DFT results

When alpha-potassium gadolinium tungstate is calculated with DFT-r2SCAN, the mean on site force constant (K) is 34 N/m, the mean on site force constant (Gd) is 209 N/m, the mean on site force constant (W) is 826 N/m and the mean on site force constant (O) is 257 N/m.
When monoclinic AlSe3Y [#6] is calculated with r2SCAN+rVV10, the mean on site force constant (Y) is 129 N/m, the mean on site force constant (Al) is 172 N/m and the mean on site force constant (Se) is 119 N/m.
When trigonal F6Fr2Tc [#164] is calculated with DFT-r2SCAN, the mean on site force constant (Fr) is 34 N/m, the mean on site force constant (Tc) is 653 N/m and the mean on site force constant (F) is 120 N/m.
We ran r2SCAN+rVV10 on trigonal Ca3S2Te [#164] and found that its mean on site force constant (Ca) is 81 N/m, its mean on site force constant (Te) is 97 N/m and its mean on site force constant (S) is 83 N/m.
When full-Heusler Pd2SnY is calculated with DFT-r2SCAN, the mean on site force constant (Y) is 127 N/m, the mean on site force constant (Pd) is 39 N/m and the mean on site force constant (Sn) is 94 N/m.
We ran DFT-r2SCAN on half-Heusler PtSnZr and found that its mean on site force constant (Zr) is 191 N/m, its mean on site force constant (Pt) is 184 N/m and its mean on site force constant (Sn) is 163 N/m.
We ran DFT-r2SCAN on cubic SnV3 [#223] and found that its mean on site force constant (V) is 139 N/m and its mean on site force constant (Sn) is 200 N/m.
When aragonite-type europium(II) carbonate is calculated with DFT-r2SCAN, the mean on site force constant (Eu) is 105 N/m, the mean on site force constant (C) is 875 N/m and the mean on site force constant (O) is 369 N/m.
We ran r2SCAN+rVV10 on tetragonal AsCsMn [#129] and found that its mean on site force constant (Cs) is 38 N/m, its mean on site force constant (Mn) is 91 N/m and its mean on site force constant (As) is 103 N/m.
When orthorhombic O6Ti2V [#58] is calculated with r2SCAN+U, the mean on site force constant (Ti) is 312 N/m, the mean on site force constant (V) is 349 N/m and the mean on site force constant (O) is 217 N/m.
We ran r2SCAN+U on hexagonal Co3Mg2O8 [#186] and found that its mean on site force constant (Mg) is 192 N/m, its mean on site force constant (Co) is 544 N/m and its mean on site force constant (O) is 265 N/m.
When monoclinic Ca5MgS6 [#12] is calculated with DFT-r2SCAN, the mean on site force constant (Ca) is 95 N/m, the mean on site force constant (Mg) is 47 N/m and the mean on site force constant (S) is 95 N/m.
We ran r2SCAN+U on Zn2Fe(PO4)2 [P-1] and found that its mean on site force constant (Zn) is 189 N/m, its mean on site force constant (Fe) is 136 N/m, its mean on site force constant (P) is 1013 N/m and its mean on site force constant (O) is 349 N/m.
We ran r2SCAN+U on trigonal CrCu2InO4 [#164] and found that its mean on site force constant (Cu) is 173 N/m, its mean on site force constant (In) is 323 N/m, its mean on site force constant (Cr) is 294 N/m and its mean on site force constant (O) is 237 N/m.
We ran DFT-r2SCAN on HfCoAs [F-43m] and found that its mean on site force constant (Hf) is 235 N/m, its mean on site force constant (Co) is 196 N/m and its mean on site force constant (As) is 180 N/m.
We ran r2SCAN+U on orthorhombic BCrO4Sn [#62] and found that its mean on site force constant (Cr) is 390 N/m, its mean on site force constant (Sn) is 159 N/m, its mean on site force constant (B) is 598 N/m and its mean on site force constant (O) is 313 N/m.
We ran DFT-r2SCAN on YbB2O4 [Pbcn] and found that its mean on site force constant (Yb) is 107 N/m, its mean on site force constant (B) is 632 N/m and its mean on site force constant (O) is 388 N/m.
When Cu2ZrTeSeS [C2/m] is calculated with DFT-r2SCAN, the mean on site force constant (Cu) is 72 N/m, the mean on site force constant (Zr) is 185 N/m, the mean on site force constant (Te) is 120 N/m, the mean on site force constant (Se) is 119 N/m and the mean on site force constant (S) is 146 N/m.
When monoclinic Ti3O5 (trititanium pentoxide) [#12] is calculated with r2SCAN+U, the mean on site force constant (Ti) is 290 N/m and the mean on site force constant (O) is 204 N/m.
We ran r2SCAN+rVV10 on orthorhombic Ag3NbS2Se2 [#35] and found that its mean on site force constant (Ag) is 70 N/m, its mean on site force constant (Nb) is 328 N/m, its mean on site force constant (Se) is 133 N/m and its mean on site force constant (S) is 148 N/m.
When trigonal MnO9Sr3Ti2 [#164] is calculated with r2SCAN+U, the mean on site force constant (Sr) is 107 N/m, the mean on site force constant (Mn) is 429 N/m, the mean on site force constant (Ti) is 325 N/m and the mean on site force constant (O) is 185 N/m.
We ran r2SCAN+rVV10 on trigonal AsGaSSi [#156] and found that its mean on site force constant (Ga) is 166 N/m, its mean on site force constant (Si) is 221 N/m, its mean on site force constant (As) is 177 N/m and its mean on site force constant (S) is 141 N/m.
When monoclinic Mg3N4SrTi [#8] is calculated with DFT-r2SCAN, the mean on site force constant (Sr) is 91 N/m, the mean on site force constant (Mg) is 183 N/m, the mean on site force constant (Ti) is 432 N/m and the mean on site force constant (N) is 214 N/m.
We ran r2SCAN+rVV10 on monoclinic Br2Cu3O6Te2 [#12] and found that its mean on site force constant (Cu) is 201 N/m, its mean on site force constant (Te) is 439 N/m, its mean on site force constant (Br) is 47 N/m and its mean on site force constant (O) is 240 N/m.